Calculated properties

the gas-phase reaction Sn(NH2)Cl3 + NH3 → Sn(NH2)2Cl2 + HCl was studied in ωB97X-D3(BJ), where its length of the new tin–nitrogen bond in the first reaction product equals 1.99 angstrom, its Sn-N Mayer BO (bond formed, product 1) equals 1.08, its Sn Hirshfeld charge (first product) equals 0.63 e, its new H–Cl bond length in the second product equals 1.28 angstrom and its second-product Mayer bond order for the newly created H–Cl bond equals 0.99.